We ran DFT-r2SCAN on defect complex of an oxygen vacancy and an added fluorine atom near the a-Al₂O₃/a-InGaZn₄O₇ heterointerface (6.4 Å into the amorphous InGaZn4O7 from interface 1) (remark: one site in one model; a lower structure may be missing; not checked against measurements) and found that its fluorine binding energy with respect to interstitial F 7.0 Å into amorphous InGaZn₄O₇ (positive = bound), Fermi level at the valence-band maximum of amorphous InGaZn₄O₇ is 1.35 eV and its energy to release F to an interstitial site 7.0 Å into amorphous InGaZn₄O₇, Fermi level at mid-gap of amorphous InGaZn₄O₇ is 1.35 eV.